crystal, space group, system, functional, remark, result
CHCCHO* + O* → CHCCO* + OH* step on the (111) surface of Cu, -, -, harmonic transition-state theory on rev-vdW-DF2, this method missed its lab check on barriers, "log10 of the forward rate constant in s⁻¹ (200 °C, per site at unit coverages) 4.3; log10 of the forward rate constant in s⁻¹ (300 °C, per site at unit coverages) 6.0; log10 of the forward rate constant in s⁻¹ (400 °C, per site at unit coverages) 7.2; log10 of the backward rate constant in s⁻¹ (300 °C, per site at unit coverages) 3.2"
reaction 4 RuAl(s) + Ru(acac)3(g) → 2 Al2O3(s) + 5 Ru(s) + 39/4 C(s) + 21/4 CH4(g), -, acac: acetylacetonate, r²SCAN+rVV10//rev-vdW-DF2, "this method missed its lab check, putting depositions too far uphill", electronic reaction energy -20.81 eV; reaction free energy with each gas at 1 bar (200 °C) -22.72 eV; reaction free energy with each gas at 1 bar (300 °C) -23.04 eV; reaction free energy with each gas at 1 bar (400 °C) -23.33 eV
amorphous SiO2 with 4.1 OH per nm², -, "reaction butanal → C4H8O* (in which the surface's O-Si bond parts), 1.45 nm² cell", ωB97M-V//r²SCAN+rVV10, not checked against measurements; one patch of a glass that a learned potential made; the slab has a lower form, reaction energy (from the separated reactants to the adsorbed products) -1.54 eV
"ZrCp(NMe2)3 adsorbed on Si(100)-(2×1), with one NH2 and one H on each dimer, and every NH2 on the same side of the row", -, "undissociated, 0.85 molecules/nm²", HSE06-D3//r²SCAN+rVV10, not checked against measurements, adsorption energy (negative if bound) -0.82 eV
wurtzite-structure GaN containing 12.5 at.% calcium and 12.5 at.% zirconium relative to total cations, -, "no applied stress, one SQS realization with cell contents Ga36Ca6Zr6N48, uniformly poled (one domain)", DFT (LDA), the same calculation in r2SCAN+rVV10 missed its lab check, "piezoelectric constant d33 10.5 pm/V; piezoelectric constant d31 -4.3 pm/V; piezoelectric constant d15 -4.2 pm/V; piezoelectric constant d33,f of a clamped film (along c) 6.38 pm/V"
InGaZnO4, "P2/m, no. 10", "missing zinc atom, Ga and Zn ordered in rows, charge -1, spin 1/2, about Cs symmetry, nucleus: O with 2 Ga at 1.84 Å and 1 Zn at 2.16 Å, 3.06 Å from the atom with the most spin", DFT-HSE06, this charge is never the stable one, isotropic ¹⁷O hyperfine coupling a -5.39 MHz; axial ¹⁷O hyperfine coupling b (A∥ = a + 2b) -5.21 MHz; quadrupole coupling eQVzz/h of ¹⁷O -4.82 MHz; field-gradient asymmetry η 0.59; net spin on the atom (in its Voronoi cell) 0.028 electrons; net s spin on the atom (in its PAW sphere) 0.001 electrons
ion-pair dissociation of gaseous IrH into Ir⁺ and H⁻ by electron impact, -, -, CCSD(T)//ωB97X-D3(BJ), "not checked against measurements; includes a large, rough spin-orbit shift; a ground state's spin is unsure", thermochemical threshold energy at 0 K 11.01 eV
H_i near the a-Al2O3/a-InGaZn4O7 interface, -, "distance to interface 1 = 4.5 Å, in a-Al2O3, CN(O) = 1 at q = +1, CN(Al) = 2 at q = -1, EF - E_VBM(a-InGaZn4O7) = 0, μ referenced to H2 molecules", DFT-HSE06, one site in one model; not checked against measurements, formation energy (charge +1) -3.09 eV; formation energy (charge 0) 2.50 eV; formation energy (charge -1) 4.34 eV
reaction cyclo[CH(SiCl3)CHCHCHCH]* → cyclo[CH(SiCl2)CHCHCHCH]* + Cl* on Si-terminated TiSi(210) (axes b < c < a), -, -, RPBE//rev-vdW-DF2, -, energy of the transition state relative to the gas-phase reactant 1.62 eV
monoclinic HfO2, "P2_1/c, no. 14", "missing oxygen atom, charge +1, spin 1/2, on the O site with 3 Hf at a mean 2.08 Å, about C1 symmetry, nucleus: O with 4 Hf at 2.11 to 2.29 Å, 6.03 Å from the atom with the most spin", DFT-HSE06, -, principal ¹⁷O hyperfine value (smallest in size) -12.2 MHz; principal ¹⁷O hyperfine value (middle in size) -12.3 MHz; principal ¹⁷O hyperfine value (largest in size) -16.7 MHz; core-polarization part of the isotropic ¹⁷O hyperfine coupling 0.93 MHz
"O2/graphene (one molecule, free-standing sheet, one C6 ring missing, 6 rim C replaced by O)", -, in its physisorption well on the way out, r²SCAN+rVV10, -, largest displacement of an atom of the sheet 0.02 Å; net spin moment 2 μB
gas-phase addition pathway from MoO2Br2 + Si2H6 to Mo(SiH3O)2Br2, -, -, ωB97X-D3(BJ), -, Hirshfeld charge on the Mo in the first reactant 0.83 e; Si-Si distance (reacting bond in the second reactant) 2.33 Å; Si-Si Mayer bond order (reacting bond in the second reactant) 0.95; Hirshfeld charge on the Si at the reaction site in the second reactant 0.2 e
gaseous CH2FCHF⁺, -, "singlet, cation of: 1,2-difluoroethyl radical", ωB97X-D3(BJ), -, shortest C-F bond length 1.245 Å; longest C-F bond length 1.338 Å; C-C distance 1.453 Å; shortest C-H bond length 1.097 Å; longest C-H bond length 1.111 Å
"InGaZnO4:Si (R3m, 11.1% substitution on the In site, [Si] = 1.4×10²¹ cm⁻³)", -, "crystalline, separate Ga and Zn layers, periodic dopants (q = 0), undoped r2SCAN cell, w/o SOC", LAK on r²SCAN geometries, not checked against measurements, "band velocity relative to the undoped band's (corrected for the array's band folding, at the Fermi surface) 0.98; spectral weight kept by the unfolded band (at the Fermi surface) 95 %; share of the band on Si (at the Fermi surface) 1.1 %; share of the band on the replaced atom before doping (at the Fermi surface) 2.9 %"
*CH3CN → *CH2CN + *H over Mo(110), -, -, RPBE//rev-vdW-DF2, -, activation barrier from the adsorbed reactant 1.05 eV; energy of the transition state relative to the gas-phase reactant -1.20 eV
electron-impact fragmentation of SOBr2 gas into the cation SOBr⁺ and the atomic anion Br⁻, -, -, B2GP-PLYP-D3(BJ)//ωB97X-D3(BJ), not checked against measurements, thermochemical threshold energy at 0 K 7.68 eV